Computed values

- beta-H2NiO2, Cr_Ni, 1 in every 9 substituted: rev-vdW-DF2 net spin magnetic moment per cell 18 Bohr magnetons, largest on-site spin moment 2.837 Bohr magnetons
- BaMgF2Cl2 (Cm), O_Cl (site 2 of 4), 1 in every 8 substituted: PW91 net spin magnetic moment per cell 1 Bohr magnetons, largest on-site spin moment 0.787 Bohr magnetons
- In2Al4NAs5 (P3m1), V_As (q = 0) (site 2 of 5), periodic cell with 36 atoms: HSE03 (remark: doubtful) net spin magnetic moment per cell 0.500 Bohr magnetons, largest on-site spin moment 0.039 Bohr magnetons
- 2H-MoSe2 (P63/mmc), neutral Mo interstitial, 24-atom cell: rev-vdW-DF2 (remark: doubtful: the moment doesn't fit the electron count, so bands are partly filled on this k-mesh) net spin magnetic moment per cell 3.625 Bohr magnetons, largest on-site spin moment 2.198 Bohr magnetons
- monoclinic sodium hydroxide (P21/m), F_i (q = 0), periodic cell with 24 atoms: DFT (PBEsol) net spin magnetic moment per cell 1 Bohr magnetons, largest on-site spin moment 0.067 Bohr magnetons
- MgZnO2 (P3m1), V_Mg (q = 0) (site 1 of 3), periodic cell with 48 atoms: DFT (PBEsol) (remark: doubtful: the moment doesn't fit the electron count, so bands are partly filled on this k-mesh) net spin magnetic moment per cell 1.706 Bohr magnetons, largest on-site spin moment 0.219 Bohr magnetons
- beta-germanium(IV) nitride, V_N (q = 0) (site 2 of 2), periodic cell with 28 atoms: DFT (PBEsol) (remark: doubtful) net spin magnetic moment per cell 0.388 Bohr magnetons, largest on-site spin moment 0.042 Bohr magnetons
- Ge3Si3N8 (Cc), Al substituting for Ge (site 3 of 3), 1 in 6: DFT (PBEsol) (remark: doubtful) net spin magnetic moment per cell 0.000 Bohr magnetons, largest on-site spin moment 0.000 Bohr magnetons
- half-Heusler ScNiSb, Sc_Ni (q = 0), periodic cell with 24 atoms: BLYP (remark: doubtful) net spin magnetic moment per cell 0.340 Bohr magnetons, largest on-site spin moment 0.078 Bohr magnetons
- tetragonal perovskite PTO, H_i (q = 0), periodic cell with 30 atoms: DFT (PBEsol) (remark: doubtful) net spin magnetic moment per cell 0.333 Bohr magnetons, largest on-site spin moment 0.051 Bohr magnetons
- SnGeO4 (P2/c), N_O (next to 1 Ge and 2 Sn), 1 in every 16 substituted: DFT (r2SCAN) net spin magnetic moment per cell 1 Bohr magnetons
- MgMnO3 (R-3), Mn_i (q = 0), periodic cell with 40 atoms: DFT (r2SCAN) net spin magnetic moment per cell 4.999 Bohr magnetons, largest on-site spin moment 3.353 Bohr magnetons